At the HSE06 level, a germanium vacancy close to the Ge(001)/Al2O3 interface (0.6 Å into the Ge from interface 1, the upper (001) face of Ge against Al2O3, at a site bonded to 2 Ge + 2 O) (remark: one site in one model; one charge is only metastable; includes a wider rearrangement of the stack; the carrier is trapped on other atoms nearby; its rebonding leaves an atom further out short of a bond; not converged with the cell's size; this method missed its lab check; includes rebonding) shows an energy level above the valence band of germanium for a vertical change of charge state from -1 to 0 of -0.12 eV, an E_rel (q: -1 → 0, after the vertical transition) of 0.11 eV and a ΔQ between the relaxed geometries of charge states 0 and -1 of 2.9 amu^½ Å.

According to PBEsol on r2SCAN geometries, molybdenum interstitial in amorphous Sc2O3 (charge +2, Fermi level at mid-gap, mean over cells' lowest sites) (remark: not checked against measurements; a learned potential made the glass; charge or spin leaves the guest in some cells; this method may prefer other sites) has an E_sol vs. bulk Mo of 1.26 eV and a dissolution energy with respect to a free Mo atom of -5.86 eV.

According to r2SCAN ΔSCF, the nearest metal to an H on metal at interstitial H (charge -1) in amorphous gallium zinc oxide with an atomic Ga:Zn ratio of 1:1 (remark: not checked against measurements; a learned potential made the glass; some sites include a lasting rearrangement of the glass; most sites probably have a lower form) has a dispersion (1 s.d.) of gallium 2p core-level shifts among the 9 such sites occupied by gallium of 0.20 eV.

According to optB86b-vdW on r2SCAN geometries, diffusion of interstitial Li in N5 Ta4 in I4/m, no. 87 (remark: not checked against measurements; the whole cell distorts, so it may depend on the cell's size; a lower path may be missing) has a migration energy along [001] of 5.53 eV, an upper bound on the migration barrier for three-dimensional diffusion of 5.63 eV and a solution energy at the highest saddle point, relative to bulk Li of 4.26 eV.

At the r2SCAN with HSE06 band edges level, La-site Bi (Bi_La) in hexagonal La2O3 in P-3m1, no. 164 (remark: such peaks were too low in GaN) shows a luminescence band maximum for radiative capture of a hole by the defect with charge -2 of 2.61 eV.

At the r2SCAN molecular dynamics level, the recoil ejection of Cu from the surface of initially adsorbate-free Cu(111) slab with O added at an areal density of 4.6 nm⁻² (kick along the outward normal to the Cu atom, which has 9 Cu-Cu and 1 Cu-O bonds to the surface and lies 1.10 Å below the highest atom, 0.66 nm² cell at 0 K) (remark: this method missed its lab check on differences between elements' cohesive energies; it probably has to squeeze past another atom) shows a threshold recoil energy Eth of 6.79 eV and a threshold recoil energy as a multiple of the removal energy without relaxation of 1.31.

According to ωB97M-V/C-PCM//B3LYP-D4, Si cluster model Si(SiH3)3-H undergoing Si-H oxidation by Cl2 in water (3 further explicit waters, etchant at 1 mol/L) (remark: this method missed its lab check) has a G(reactant complex) − G(separated reactants) at 25 °C of 35.7 kJ mol⁻¹ and a relative free energy of the product complex (PC) at 25 °C, with the sum of the isolated reactants set to zero of -276.1 kJ mol⁻¹.

At the HSE06 on r2SCAN geometries level, Zn2SnO4 (P4122):Mo_Zn 6.25%, 1.5×10²¹ cm⁻³ (periodic array of neutral dopants, site beside 6 O, at the undoped r2SCAN lattice, no spin-orbit coupling) (remark: not checked against measurements) shows a computed EC − EV of the undoped host of 3.226 eV.

According to r2SCAN+rVV10, 4-atom magnesium cluster on the (110) surface of tantalum (unreacted with the surface) (remark: this method missed its lab check; a larger cell may hold a lower, longer shape) has a heaped or upright minus flat-lying energy difference of 1.47 eV.

At the PBEsol level, the band of the Si-H stretch of SiH3 bonded to Si (2 modes per cell) at the reacting site after the step Si2H6(g) → Si2H5* + H* (at two bonded surface atoms (bare Si and bare Ge)) on otherwise H-terminated Si(110) (1.3 nm² cell) (remark: not checked against measurements; the product may have lower forms) shows an out-of-plane IR intensity per cell of 60 km/mol.

At the G0W0@ωB97X-D3(BJ)//ωB97X-D3(BJ) level, gaseous VCl3(NMe2) (name: trichloro(dimethylamido)vanadium) (remark: not checked against measurements) shows a BE of occupied level 19 (levels counted from the highest, degeneracies grouped) of 21.1 eV, a BE of occupied level 20 (levels counted from the highest, degeneracies grouped) of 24.0 eV, a BE of occupied level 21 (levels counted from the highest, degeneracies grouped) of 24.4 eV and a BE of occupied level 22 (levels counted from the highest, degeneracies grouped) of 28.6 eV.

At the RPBE//rev-vdW-DF2 level, the reaction HI* → H* + I* on Ru(0001) precovered with 1.3 cod per nm² (1.59 nm² cell, cod: 1,5-cyclooctadiene) (remark: the saddle is mainly another motion than the bond's breaking) shows an activation energy from the adsorbed reactant of 0.05 eV and an Ea,rev (from separately adsorbed products) of 2.33 eV.

According to HSE06, H interstitial near the Ge(111) interface with GeO2 (1.5 Å into the amorphous GeO2 from interface 1, bonded to 1 O at charge +1, bonded to 1 O at charge -1) (remark: one site in one model; the H stays a proton, with its electrons on the stack's own atoms; this method missed its lab check; includes rebonding) has an energy level above the valence band of germanium for a vertical change of charge state from 0 to +1 of -0.02 eV, an E_rel (q: 0 → +1, after the vertical transition) of 0.56 eV and a ΔQ between the relaxed geometries of charge states +1 and 0 of 13.8 amu^½ Å.

At the transition-state theory on RPBE with r2SCAN+rVV10's prefactor level, an isolated Ta adatom at the B-type step (triangular microfacet) on Os(0001) (remark: the same calculation in r2SCAN+rVV10 missed its lab check on barriers; the prefactor is assumed, and may be tenfold off) shows a Γex per path for step descent at 25 °C of 1.8e-06 s⁻¹, a Γex per path for step descent at 100 °C of 0.0078 s⁻¹, a Γex per path for step descent at 250 °C of 110 s⁻¹ and a Γex per path for step descent at 400 °C of 22000 s⁻¹.

At the r²SCAN level, the Mg-Al pair (Mg_Ga–Al_Ga) in beta-Ga2O3 (charge -1, on the Ga site with 6 O at 1.94 to 2.08 Å, atom: Al with 6 O at 1.83 to 2.04 Å, part of the defect) shows a ground-state Bader charge of Al of 2.53 e.

At the PBE0-D3(BJ)/SMD//B3LYP-D4 level, the aqueous cleavage of the Si-Ge bond of SiH3-GeH3 (a cluster model of SiGe) by F⁻ with NH4⁺ (3 further explicit waters, etchant at 1 mol/L, its parts already together, associative path) (remark: this method missed its lab check; the change with temperature is unreliable; ωB97M-V's barriers for Ge and SiGe are far above those from measured etch rates) shows a log10 k (Eyring, per bond, k in s⁻¹, 80 °C, 1 M preassociated etchant) of -0.3.